Computed values

| Compound | Space group | Case | Functional | Remark | Result |
|---|---|---|---|---|---|
| single Mo atom adsorbed on Ir(111) | - | - | r2SCAN+rVV10 | - | shortest distance to an Ir atom at the transition state of the lowest-barrier hop 2.28 Å; saddle-point height over the outermost atom of the clean surface, lowest-energy hopping path 1.77 Å; QTAIM (Bader) charge at the saddle point of the lowest-barrier hop 0.81 e; adatom spin moment magnitude (Hirshfeld) at the lowest-barrier hopping saddle point 0.00 μ_B |
| the gas-phase dissociation C2H3Cl → CHClCH + H | - | parent molecule: chloroethylene | B2GP-PLYP-D3(BJ)//ωB97X-D3(BJ) | not checked against measurements | 0 K bond dissociation energy 4.72 eV |
| the gas-phase dissociative ionization e⁻ + GeHMe2Cl → GeMe2Cl⁺ + H + 2 e⁻ | - | - | r2SCAN-D4//ωB97X-D3(BJ) | not checked against measurements | thermodynamic threshold (T = 0 K) 10.39 eV |
| MnP-type NiSi | Pnma | H migration by the interstitial mechanism, path: the lowest for long-range travel along one line | r2SCAN | not checked against measurements | lowest principal value of the elastic dipole difference, saddle point minus orientation-averaged ground state (positive = expansive) -1.4 eV; intermediate principal value of the saddle-point elastic dipole tensor relative to the orientation-averaged ground state (positive = expansive) 1.1 eV; highest principal value of the activation elastic dipole tensor (saddle point minus orientation-averaged ground state, positive for expansion) 5.5 eV |